DFT results

Q: What does r2SCAN-D4/SMD//B3LYP-D4 give for Ga-As bond breaking by OH⁻(aq) in GaAs modeled as a Ga(OH)2(H2O)-AsH2 cluster (3 further explicit waters, etchant at 1 mol/L, an alternative to the lowest path found, hydrolysis) (remark: this method missed its lab check; the metal has fewer neighbors than in many solids, so may react far more easily than its film; the metal may hold too few waters; ωB97M-V's barriers on metals are below measured ones)?
A: The Δ‡G at 25 °C (greatest increase from the reactants or any preceding local minimum) is 107.6 kJ mol⁻¹.

Q: What does ωB97M-V/C-PCM//B3LYP-D4 give for the aqueous cleavage of the Si-N bond of Si(CH3)2(NH2)-NHSiH3 (a cluster model of SiCN) by OH⁻ (3 further explicit waters, etchant at 1 mol/L, associative path) (remark: this method missed its lab check; ωB97M-V's Si-N barriers are far below those from measured etch rates)?
A: The Δ‡G at 25 °C (greatest increase from the reactants or any preceding local minimum) is 92.1 kJ mol⁻¹ and the base-10 logarithm of the per-bond Eyring rate in s⁻¹ at 25 °C and an etchant concentration of 1 mol L⁻¹ is -3.3.

Task: estimate the r2SCAN-D4/SMD//B3LYP-D4 result for the aqueous cleavage of the Sn-O bond of Sn(OH)3-OZn(OH)(H2O)2 (a cluster model of an oxide of In, Ga, Zn or Sn, such as IGZO or ITO) by HF with H3O⁺ (3 extra explicit H2O, [preassociated etchant] = 1 M, via initial coordination of the entering group to the metal) (remark: this method missed its lab check; the metal has fewer neighbors than in many solids, so may react far more easily than its film; the metal may hold too few waters; ωB97M-V's barriers on metals are below measured ones; forms with a further bridge, which can be much lower, were left out).
Answer: Δ‡G at 25 °C (greatest increase from the reactants or any preceding local minimum) 32.0 kJ mol⁻¹ and base-10 logarithm of the per-bond Eyring rate in s⁻¹ at 25 °C and a pre-associated etchant concentration of 1 mol L⁻¹ 7.2

Q: What does LC-ωPBE-D3(BJ)/SMD//B3LYP-D4 give for the Si(OH)3-OAs(OH)2 + HF2⁻ reaction in water (Si–O cleavage, cluster model of arsenic-doped oxide) (associative pathway, 3 additional explicit waters, etchant concentration 1 mol/L) (remark: this method missed its lab check)?
A: The Δ‡G at 25 °C (greatest increase from the reactants or any preceding local minimum) is 53.8 kJ mol⁻¹ and the base-10 logarithm of the per-bond Eyring rate in s⁻¹ at 25 °C and an etchant concentration of 1 mol L⁻¹ is 3.4.

Q: What does PBE0-D3(BJ)/SMD//B3LYP-D4 give for the aqueous cleavage of the Si-O bond of Si(OH)3-OSi(OH)3 (a cluster model of SiO2) by water (helped by acetic acid) (3 additional explicit waters, etchant concentration 1 mol/L, associative mechanism, alternative to the lowest-energy path located) (remark: this method missed its lab check)?
A: The Δ‡G at 25 °C (greatest increase from the reactants or any preceding local minimum) is 83.7 kJ mol⁻¹.

Q: What does ωB97M-V/SMD//B3LYP-D4 give for Si-N bond scission by aqueous HF in Si(NH2)2F-NHSiH3 (a model cluster for Si3N4) (1 further explicit water, etchant at 1 mol/L, associative path) (remark: this method missed its lab check; probably overstates the barrier, as another protonated group would leave first; ωB97M-V's Si-N barriers are far below those from measured etch rates)?
A: The Δ‡G at 25 °C (greatest increase from the reactants or any preceding local minimum) is 84.6 kJ mol⁻¹ and the base-10 logarithm of the per-bond Eyring rate in s⁻¹ at 25 °C and an etchant concentration of 1 mol L⁻¹ is -2.0.

Q: What does LC-ωPBE-D3(BJ)/SMD//B3LYP-D4 give for the Si–Si cleavage step in silicon wet etching by aqueous HO2⁻ (cluster model SiH2(SiH3)-SiH3, no O–O cleavage) (associative pathway, 3 additional explicit waters, etchant concentration 1 mol/L) (remark: this method missed its lab check; rough, as its top isn't a saddle)?
A: The Δ‡G at 25 °C (greatest increase from the reactants or any preceding local minimum) is 84.2 kJ mol⁻¹ and the base-10 logarithm of the per-bond Eyring rate in s⁻¹ at 25 °C and an etchant concentration of 1 mol L⁻¹ is -2.0.

Q: What does ωB97M-V/SMD//B3LYP-D4 give for the cleavage of the Si–Si bond in the Si cluster model SiH(OH)2-SiH3 by HF in water (associative pathway, 3 additional explicit waters, etchant concentration 1 mol/L) (remark: this method missed its lab check)?
A: The Δ‡G at 25 °C (greatest increase from the reactants or any preceding local minimum) is 68.4 kJ mol⁻¹, the base-10 logarithm of the per-bond Eyring rate in s⁻¹ at 25 °C and an etchant concentration of 1 mol L⁻¹ is 0.8 and the decimal logarithm of the second-order Eyring rate coefficient per bond in dm³ mol⁻¹ s⁻¹ at 25 °C and infinite dilution is 0.8.

Task: estimate the LC-ωPBE-D3(BJ)/SMD//B3LYP-D4 result for Si–Si scission by OH⁻(aq) at Si(OH)2-Si in a Si(100) cluster model (edge site, H-terminated Si10 cage) (associative pathway, 3 additional explicit waters, etchant concentration 1 mol/L) (remark: this method missed its lab check).
Answer: Δ‡G at 25 °C (greatest increase from the reactants or any preceding local minimum) 65.7 kJ mol⁻¹ and base-10 logarithm of the per-bond Eyring rate in s⁻¹ at 25 °C and an etchant concentration of 1 mol L⁻¹ 1.3

Task: estimate the DLPNO-CCSD(T)/CBS//B3LYP-D4 plus ωB97M-V/SMD solvation result for the rupture of the Si–N linkage of Si(NH2)2F–NHSiH3 (a molecular model of silicon nitride) on reaction with the F⁻ ion in water (1 further explicit water, etchant at 1 mol/L, associative path) (remark: this method missed its lab check; with so few waters the separated reactants lie too high, so the etchant seems too reactive; ωB97M-V's Si-N barriers are far below those from measured etch rates).
Answer: Δ‡G at 25 °C (greatest increase from the reactants or any preceding local minimum) 87.9 kJ mol⁻¹ and base-10 logarithm of the per-bond Eyring rate in s⁻¹ at 25 °C and an etchant concentration of 1 mol L⁻¹ -2.6

Task: estimate the ωB97M-V/C-PCM//B3LYP-D4 result for the aqueous cleavage of the Si-O bond of Si(OSiH3)2(OH)-OSiH3 (a cluster model of SiO2) by NH2O⁻ (3 further explicit waters, etchant at 1 mol/L, associative path) (remark: this method missed its lab check; B3LYP-D4 and ωB97M-V disagree, so the saddle may be misplaced; a lower path may exist).
Answer: Δ‡G at 25 °C (greatest increase from the reactants or any preceding local minimum) 70.8 kJ mol⁻¹ and base-10 logarithm of the per-bond Eyring rate in s⁻¹ at 25 °C and an etchant concentration of 1 mol L⁻¹ 0.4

Q: What does PBE0-D3(BJ)/SMD//B3LYP-D4 give for aqueous-phase Si–C scission by HF in the Si(OH)3-CH2SiH3 cluster model of SiC or SiCO (dissociative route in 1 M etchant with 4 extra explicit solvent waters) (remark: this method missed its lab check)?
A: The Δ‡G at 25 °C (greatest increase from the reactants or any preceding local minimum) is 152.2 kJ mol⁻¹ and the base-10 logarithm of the per-bond Eyring rate in s⁻¹ at 25 °C and an etchant concentration of 1 mol L⁻¹ is -13.9.

Q: What does ωB97M-V/C-PCM//B3LYP-D4 give for the aqueous cleavage of the Si-N bond of SiF3-N(SiH3)2 (a cluster model of silicon nitride) by water (helped by H2SO4) (3 further explicit waters, etchant at 1 mol/L, its parts already together, associative path) (remark: this method missed its lab check; ωB97M-V's Si-N barriers are far below those from measured etch rates)?
A: The Δ‡G at 25 °C (greatest increase from the reactants or any preceding local minimum) is 53.9 kJ mol⁻¹ and the base-10 logarithm of the per-bond Eyring rate in s⁻¹ at 25 °C and a pre-associated etchant concentration of 1 mol L⁻¹ is 3.4.

Q: What does ωB97M-V/SMD//B3LYP-D4 give for Si-O scission by NH2O⁻(aq) in Si(CH3)3-OSi(OH)3 (silylated oxide/low-k cluster model) (associative pathway, 3 additional explicit waters, etchant concentration 1 mol/L) (remark: this method missed its lab check)?
A: The Δ‡G at 25 °C (greatest increase from the reactants or any preceding local minimum) is 90.7 kJ mol⁻¹, the base-10 logarithm of the per-bond Eyring rate in s⁻¹ at 25 °C and an etchant concentration of 1 mol L⁻¹ is -3.1 and the decimal logarithm of the second-order Eyring rate coefficient per bond in dm³ mol⁻¹ s⁻¹ at 25 °C and infinite dilution is 1.3.

Q: What does r2SCAN-D4/SMD//B3LYP-D4 give for Si-Si bond cleavage by aqueous HF in the SiH2(OH)-Si(SiH3)(GeH3)2 cluster model of SiGe (3 additional explicit waters, etchant concentration 1 mol/L, associative mechanism, alternative to the lowest-energy path located) (remark: this method missed its lab check)?
A: The Δ‡G at 25 °C (greatest increase from the reactants or any preceding local minimum) is 66.6 kJ mol⁻¹.

Q: What does r2SCAN-D4/SMD//B3LYP-D4 give for the aqueous cleavage of the Si-O bond of Si(NH2)3-OSiH3 (a cluster model of silicon oxynitride) by H3PO4 (3 further explicit waters, etchant at 1 mol/L, associative path) (remark: this method missed its lab check; probably overstates the barrier, as another protonated group would leave first)?
A: The ΔG‡ at 25 °C (maximum rise in G from the reactants or any prior on- or off-path minimum) is 112.5 kJ mol⁻¹ and the base-10 logarithm of the per-bond Eyring rate in s⁻¹ at 25 °C and an etchant concentration of 1 mol L⁻¹ is -6.9.